Simulation summary

Q: What does PBE give for rhombohedral YLuAsBi (R3m)?
A: The unit-cell parameter a is 4.222 Å and the lattice constant c is 21.14 Å.

Q: What does PET-OMAD-S (machine-learned potential) give for rhombohedral SnGeSeTe (R3m)?
A: The lowest zone-center optical phonon frequency (negative if imaginary) is 60.03 cm⁻¹.

Q: What does r2SCAN give for Se (Pm-3m)?
A: The unit-cell parameter a is 2.815 Å.
In the lab, it shows a = 2.97 Å (α'-Se cubic).

Task: estimate the PBEsol result for TiGeO4 (Pmn21).
Answer: heat of formation -2.47 eV/atom